[r2SCAN] Nd2Co3Al9 (space group Cmcm): cell volume per atom = 16.1 A^3/atom
[r2SCAN] Ti3Rh2In3 (space group P-62m): cell volume per atom = 17.6 A^3/atom
[r2SCAN] ScFeB2 (space group Pnma), without spin polarization: cell volume per atom = 10.0 A^3/atom
[r2SCAN+rVV10] Zn4Se3S (space group P-43m): cell volume per atom = 21.6 A^3/atom
[r2SCAN+U] AlVO3 (space group R-3): cell volume per atom = 9.3 A^3/atom
[r2SCAN+rVV10] Tl3S4 (space group R-3m): cell volume per atom = 23.4 A^3/atom
[r2SCAN] TiRhZn (space group P63/mmc): cell volume per atom = 14.4 A^3/atom
[r2SCAN] La2AlRuO6 (space group R-3): cell volume per atom = 11.7 A^3/atom